A Zn atom (bonded to 1 H at 1.69 Å and 3 O at 1.92 to 1.98 Å; bonded to the added H; 1.4 Å into the amorphous InGaZn4O7 from the interface) at an O vacancy with added 2 H (charge +2; 1.4 Å into the amorphous Al2O3 from the interface) in a stack of amorphous Al2O3 on amorphous InGaZn4O7 was studied in HSE06 (remark: one small model of the interface; includes a wider rearrangement of the stack), where its intrinsic-atomic-orbital (IAO) charge of Zn (ground state) equals 1.46 e. Within HSE06, a Zn atom (bonded to 4 O at 1.95 to 2.09 Å; 6.3 Å into the amorphous InGaZnO4 from the interface) in a stack of amorphous SiO2 on an amorphous InGaZnO4 substrate (remark: one small model of the interface) is found to have an intrinsic-atomic-orbital (IAO) charge of Zn (ground state) of 1.52 e.